Calculated properties

r²SCAN ΔSCF on r²SCAN+rVV10 geometries run on non-crystalline SiO₂ carrying 4.1 OH per nm² of surface, C atom (in C4H8O; bonded to 2 H and 2 C; C-C 1.52 Å) of reacted butanal (inserted into a surface Si-O bond), areal coverage of 0.69 per square nanometer (remark: not checked against measurements; one small patch, and a learned potential made the glass; the surface is metastable, as it has a lower form; other products may be lower) finished: core-level C 1s binding-energy shift (relative to C bonded to 2 H and 2 C in gaseous butanal, 1.52 and 1.52 Å from its heavy neighbours) = -0.68 eV, initial-state part of the C 1s shift (relative to C bonded to 2 H and 2 C in gaseous butanal, 1.52 and 1.52 Å from its heavy neighbours) = 0.17 eV, final-state (screening) part of the C 1s shift (relative to C bonded to 2 H and 2 C in gaseous butanal, 1.52 and 1.52 Å from its heavy neighbours) = -0.85 eV
r²SCAN-D4//ωB97X-D3(BJ) run on gas-phase dissociative electron attachment e⁻ + RuMeCl3 → RuMeCl2⁻ + Cl (remark: not checked against measurements; a ground state's spin is unsure) finished: thermodynamic threshold (T = 0 K) = 0.45 eV
HSE06 on r²SCAN geometries run on amorphous In-Ga-Zn-O (In:Ga:Zn = 2:1:3), O atom (bonded to 2 In and 2 Zn at 1.98 to 2.21 Å) (the higher in coupling of 2 such), undefected host, quenched structure no. 2 (remark: such values missed their lab check; a learned potential made the glass) finished: ¹⁷O quadrupolar coupling constant C_Q = -1.55 MHz
r²SCAN+rVV10 run on AlMe3 adsorbed on amorphous Al2O3 with 7.2 F per nm², coverage 0.90 per nm², intact (remark: not checked against measurements; partly dissociated, with a bond stretched by over 18%; one small patch, and a learned potential made the glass; the surface is metastable, as it has a lower form; at best metastable, as a reacted form is lower in r2SCAN+rVV10; a bond of the surface opens) finished: adsorption energy referenced to half a gas-phase Al2Me6 dimer = -0.91 eV
r²SCAN+rVV10 run on amorphous Ta2O5 with 4.7 OH per nm², reaction O-H* + Ru(tmm)(CO)3 → O-Ru(CO)3(tmm·H)* (Ru(tmm)(CO)3 = tricarbonyl(trimethylenemethane)ruthenium) at a full inhibitor layer of butanethiol (bound by BuSH + OH* → C4H9S* + H2O; 3.1 per nm²), less one molecule per cell,, 1.27 nm² cell (remark: not checked against measurements; an unconfirmed saddle; one patch of a glass that a learned potential made; the slab has a lower form) finished: transition-state level, with the zero of energy at the separated reactants = -0.01 eV, activation energy E_a referenced to the adsorbed state = 0.97 eV, transition-state energy difference between the inhibited and uninhibited surfaces (inhibited − uninhibited, each at its best site) = -0.26 eV
rev-vdW-DF2 run on antiparallel bilayer of GaS in AbbA BaaB stacking, bottom-up stacking notation, uppercase anions (remark: not checked against measurements) finished: wavenumber of the rigid-layer shear mode = 15.4 1/cm, rigid-layer breathing mode frequency = 31.1 1/cm
HISS run on interstitial H near the interface of SiO2 on Si(110), 5.2 Å into the amorphous SiO2 from interface 2, bonded to 1 O at charge +1, bonded to 1 Si at charge -1 (remark: one site in one model; shallow levels aren't counted) finished: charge state of lowest formation energy with E_F at the silicon valence band edge = 1 e, stable charge state at the Si CBM = -1 e
HSE06 run on polar orthorhombic Hf₀.₅Zr₀.₅O₂ (space group Pca2_1) with 6.25% of the cations replaced by Ba and 12.5% by Ta, at zero stress, single quasirandom Hf₁₃Zr₁₃Ta₄Ba₂O₆₄ supercell without domain walls, tensor axes: 1 long axis, 3 along P (P = 0 in fluorite) (remark: not checked against measurements) finished: piezoelectric coefficient e33 = -2.05 C/m², piezoelectric coefficient e31 = -3.52 C/m², piezoelectric coefficient e32 = -2.50 C/m², piezoelectric coefficient e15 = -0.53 C/m², piezoelectric coefficient e24 = 0.34 C/m²
r²SCAN-D4//ωB97X-D3(BJ) run on reaction MoCl(OH)(g) + e⁻ → MoCl⁺(g) + OH⁻(g) + e⁻ (remark: not checked against measurements) finished: thermodynamic threshold (T = 0 K) = 10.70 eV
rev-vdW-DF2 run on Ag-doped Ir(111) (one substitutional Ag in the topmost layer) (remark: this method missed its lab check on pure metals) finished: reaction energy ΔE for host + Ag(s) → Ag-substituted host + Ir(s) = 0.14 eV, segregation energy relative to the equivalent site 4.4 Å below the surface (negative if this site is favored) = -1.39 eV
PBEsol + transition-state theory with r²SCAN vibrations run on monoclinic Al₈Mo₃ in C2/m, monoclinic, 0.2 at.% Al-rich, unit cell with β = 101° (remark: the same calculation in r2SCAN missed its lab check on diffusion in compounds; a lower path may exist) finished: activation energy for net-transport (not tracer) diffusion of Mo along the a axis at 300 °C = 4.53 eV, log10 of the mass-transport (non-tracer) diffusion coefficient of Mo along the a axis in cm²/s at 100 °C = -63.4, log10 of the mass-transport (non-tracer) diffusion coefficient of Mo along the a axis in cm²/s at 300 °C = -42.0, log10 of the mass-transport (non-tracer) diffusion coefficient of Mo along the a axis in cm²/s at 400 °C = -36.1
optB88-vdW//rev-vdW-DF2 run on MoH2 adsorbed on Mo(111) (remark: the same calculation in rev-vdW-DF2 missed its lab check) finished: formation energy from bulk Mo and gaseous H₂ = -1.08 eV